{"compound": "ScPdCoGa", "space_group": "F-43m", "method": "GGA-PBEsol", "remark": "not the ground state", "polycrystalline longitudinal elastic wave velocity v_l [km/s]": 5.000, "S-wave velocity of the polycrystalline material [km/s]": 2.294, "Debye characteristic temperature from elastic data [K]": 317.3}
{"compound": "CaZn₃O₄", "space_group": "P-43m", "method": "rigid-ion Morse (force field)", "polycrystalline longitudinal elastic wave velocity v_l [km/s]": 5.630, "S-wave velocity of the polycrystalline material [km/s]": 2.039, "Debye characteristic temperature from elastic data [K]": 292.4}
{"compound": "HfTi₃Ru₂Pt₂Sb₄", "space_group": "C2", "method": "GGA-PBEsol", "polycrystalline longitudinal elastic wave velocity v_l [km/s]": 4.898, "S-wave velocity of the polycrystalline material [km/s]": 2.485, "Debye characteristic temperature from elastic data [K]": 308.3}
{"compound": "Sr3Al2As3P", "space_group": "C2", "method": "GGA-PBEsol", "polycrystalline longitudinal elastic wave velocity v_l [km/s]": 4.688, "S-wave velocity of the polycrystalline material [km/s]": 2.696, "Debye characteristic temperature from elastic data [K]": 301.8}
{"compound": "K₂NaIrH₆", "space_group": "Fm-3m", "method": "GGA-PBEsol", "polycrystalline longitudinal elastic wave velocity v_l [km/s]": 3.927, "S-wave velocity of the polycrystalline material [km/s]": 2.315, "Debye characteristic temperature from elastic data [K]": 326.7}
{"compound": "Cu₂GaBSe₄", "space_group": "I-4", "method": "DFT-LDA", "polycrystalline longitudinal elastic wave velocity v_l [km/s]": 5.002, "S-wave velocity of the polycrystalline material [km/s]": 2.652, "Debye characteristic temperature from elastic data [K]": 333.8}
{"compound": "B1 calcium oxide", "method": "GGA-PBEsol", "polycrystalline longitudinal elastic wave velocity v_l [km/s]": 8.069, "S-wave velocity of the polycrystalline material [km/s]": 4.841, "Debye characteristic temperature from elastic data [K]": 667.6, "observed": "longitudinal speed of sound 8.094 km/s (300 K, isotropic average from elastic moduli), transverse speed of sound 4.928 km/s (rock salt, 298 K, Hill average of single-crystal constants, pulse ultrasonics), Debye temperature 654 K (lime, from elastic constants)"}
{"compound": "Pt₇Ag", "space_group": "Fm-3m", "method": "GGA-PBEsol", "polycrystalline longitudinal elastic wave velocity v_l [km/s]": 4.311, "S-wave velocity of the polycrystalline material [km/s]": 2.017, "Debye characteristic temperature from elastic data [K]": 273.2}
{"compound": "TaRe", "space_group": "Pm-3m", "method": "GGA-PBEsol", "polycrystalline longitudinal elastic wave velocity v_l [km/s]": 5.167, "S-wave velocity of the polycrystalline material [km/s]": 2.829, "Debye characteristic temperature from elastic data [K]": 373.0}
{"compound": "EuPd₂Pt₂Ag", "space_group": "Imm2", "method": "r²SCAN", "polycrystalline longitudinal elastic wave velocity v_l [km/s]": 4.030, "S-wave velocity of the polycrystalline material [km/s]": 2.034, "Debye characteristic temperature from elastic data [K]": 258.6}
{"compound": "Ti₂Cr₃Mo", "space_group": "R-3m", "method": "GGA-PBEsol", "polycrystalline longitudinal elastic wave velocity v_l [km/s]": 6.666, "S-wave velocity of the polycrystalline material [km/s]": 3.252, "Debye characteristic temperature from elastic data [K]": 452.9}
{"compound": "Ba₅Ca₃Cd₂", "space_group": "P1", "method": "HSE", "polycrystalline longitudinal elastic wave velocity v_l [km/s]": 2.437, "S-wave velocity of the polycrystalline material [km/s]": 1.380, "Debye characteristic temperature from elastic data [K]": 125.4}
{"compound": "InAl₂GaPSb₃", "space_group": "Cm", "method": "GGA-PBEsol", "polycrystalline longitudinal elastic wave velocity v_l [km/s]": 4.478, "S-wave velocity of the polycrystalline material [km/s]": 2.490, "Debye characteristic temperature from elastic data [K]": 272.4}
{"compound": "B₄PAs₂Sb", "space_group": "Pmm2", "method": "r²SCAN", "polycrystalline longitudinal elastic wave velocity v_l [km/s]": 7.793, "S-wave velocity of the polycrystalline material [km/s]": 5.039, "Debye characteristic temperature from elastic data [K]": 680.2}
{"compound": "LiYAuTl", "space_group": "F-43m", "method": "PET-OMat-S (machine-learned potential)", "polycrystalline longitudinal elastic wave velocity v_l [km/s]": 3.338, "S-wave velocity of the polycrystalline material [km/s]": 1.775, "Debye characteristic temperature from elastic data [K]": 215.1}
{"compound": "LiZrPtGa", "space_group": "F-43m", "method": "PET-MAD-S 1.6 (machine-learned potential)", "polycrystalline longitudinal elastic wave velocity v_l [km/s]": 4.452, "S-wave velocity of the polycrystalline material [km/s]": 2.130, "Debye characteristic temperature from elastic data [K]": 284.4}
{"compound": "TaTi₂Ni₆Al₃", "space_group": "Immm", "method": "GGA-PBEsol", "polycrystalline longitudinal elastic wave velocity v_l [km/s]": 5.830, "S-wave velocity of the polycrystalline material [km/s]": 2.722, "Debye characteristic temperature from elastic data [K]": 392.2}
{"compound": "Al₃SnCu₂", "space_group": "Fmm2", "method": "GGA-PBEsol", "polycrystalline longitudinal elastic wave velocity v_l [km/s]": 5.480, "S-wave velocity of the polycrystalline material [km/s]": 3.042, "Debye characteristic temperature from elastic data [K]": 402.0}
{"compound": "FePb₂", "space_group": "Fmmm", "method": "GGA-PBEsol", "polycrystalline longitudinal elastic wave velocity v_l [km/s]": 3.130, "S-wave velocity of the polycrystalline material [km/s]": 1.786, "Debye characteristic temperature from elastic data [K]": 214.0}
{"compound": "Ag₂Hg₂P₂Se₅S₃", "space_group": "P1", "method": "GGA-PBEsol", "polycrystalline longitudinal elastic wave velocity v_l [km/s]": 3.095, "S-wave velocity of the polycrystalline material [km/s]": 1.667, "Debye characteristic temperature from elastic data [K]": 194.7}
{"compound": "NaLi₃TiS₄", "space_group": "P-43m", "method": "PET-OMat-S (machine-learned potential)", "polycrystalline longitudinal elastic wave velocity v_l [km/s]": 4.500, "S-wave velocity of the polycrystalline material [km/s]": 2.293, "Debye characteristic temperature from elastic data [K]": 268.3}
{"compound": "Cd₂Ge₂AsP₃", "space_group": "C2", "method": "GGA-PBEsol", "polycrystalline longitudinal elastic wave velocity v_l [km/s]": 4.877, "S-wave velocity of the polycrystalline material [km/s]": 2.667, "Debye characteristic temperature from elastic data [K]": 312.3}
{"compound": "Ti₂CuAg₃", "space_group": "P-6m2", "method": "HSE", "polycrystalline longitudinal elastic wave velocity v_l [km/s]": 4.547, "S-wave velocity of the polycrystalline material [km/s]": 2.208, "Debye characteristic temperature from elastic data [K]": 292.1}
{"compound": "Ba₂Sr₂AsSe₂I", "space_group": "P2/m", "method": "GGA-PBEsol", "polycrystalline longitudinal elastic wave velocity v_l [km/s]": 3.639, "S-wave velocity of the polycrystalline material [km/s]": 2.073, "Debye characteristic temperature from elastic data [K]": 210.4}
{"compound": "Zn4SiGeO8", "space_group": "F-43m", "method": "rigid-ion Morse (force field)", "polycrystalline longitudinal elastic wave velocity v_l [km/s]": 7.276, "S-wave velocity of the polycrystalline material [km/s]": 4.007, "Debye characteristic temperature from elastic data [K]": 622.8}
{"compound": "TaAgCo₄", "space_group": "F-43m", "method": "PET-OMat-S (machine-learned potential)", "polycrystalline longitudinal elastic wave velocity v_l [km/s]": 4.919, "S-wave velocity of the polycrystalline material [km/s]": 2.536, "Debye characteristic temperature from elastic data [K]": 362.4}
{"compound": "TaMo₂Cu₆Al₃", "space_group": "Cmmm", "method": "GGA-PBEsol", "polycrystalline longitudinal elastic wave velocity v_l [km/s]": 5.758, "S-wave velocity of the polycrystalline material [km/s]": 3.112, "Debye characteristic temperature from elastic data [K]": 438.1}
{"compound": "Mg₆TiO₈", "space_group": "Fm-3m", "method": "SevenNet-0 (machine-learned potential)", "polycrystalline longitudinal elastic wave velocity v_l [km/s]": 8.110, "S-wave velocity of the polycrystalline material [km/s]": 4.622, "Debye characteristic temperature from elastic data [K]": 701.3}
{"compound": "MgCdGe₂P₄", "space_group": "I-4", "method": "r²SCAN", "polycrystalline longitudinal elastic wave velocity v_l [km/s]": 5.705, "S-wave velocity of the polycrystalline material [km/s]": 3.144, "Debye characteristic temperature from elastic data [K]": 371.1}
{"compound": "Zr4Rh4As3P", "space_group": "P-43m", "method": "GGA-PBEsol", "polycrystalline longitudinal elastic wave velocity v_l [km/s]": 5.619, "S-wave velocity of the polycrystalline material [km/s]": 2.822, "Debye characteristic temperature from elastic data [K]": 359.3}
{"compound": "Sc₂Pt₄ZnCd", "space_group": "Cmmm", "method": "HSE", "polycrystalline longitudinal elastic wave velocity v_l [km/s]": 4.454, "S-wave velocity of the polycrystalline material [km/s]": 2.384, "Debye characteristic temperature from elastic data [K]": 312.3}
{"compound": "Ir₇Ru", "space_group": "P-6m2", "method": "r²SCAN", "polycrystalline longitudinal elastic wave velocity v_l [km/s]": 5.252, "S-wave velocity of the polycrystalline material [km/s]": 2.724, "Debye characteristic temperature from elastic data [K]": 374.5}